DFT results

At the r²SCAN+rVV10 shifted to the HSE06 gap level, Cs<sub>2</sub>Hg<sub>3</sub>Br<sub>8</sub> in #12 shows a refractive index at long wavelengths of 1.85, an electronic permittivity of 3.42, a refractive index at 589 nm of 1.91, a birefringence at long wavelengths of 0.198, a birefringence at 589 nm of 0.223 and a Abbe number of 18.
At the r²SCAN level, Na<sub>5</sub>LaW<sub>4</sub>O<sub>16</sub> in #88 shows a mean electron effective mass of 7.00 m_e.